{"formula": "alpha-AlF3", "sg": "R-3c", "case": "interstitial W", "xc": "DD-RSH-CAM", "remark": "a lower state may be missing; spin-orbit coupling matters here, and is left out; less sure for a partly filled d or f shell; the host's gap may be too wide; this method missed its lab check", "(4+/3+) charge transition level above the VBM [eV]": 4.85, "(4+/3+) charge transition level below the CBM [eV]": 10.66, "(3+/2+) charge transition level above the VBM [eV]": 7.61, "(3+/2+) charge transition level below the CBM [eV]": 7.90}
{"formula": "GeSi3", "sg": "P-4m2", "case": "N on Ge's site, an ordered alloy", "xc": "G0W0@r²SCAN + r²SCAN relaxation energies", "remark": "not converged with the cell's size; not checked against measurements", "(1+/0) charge transition level above the VBM [eV]": 0.31}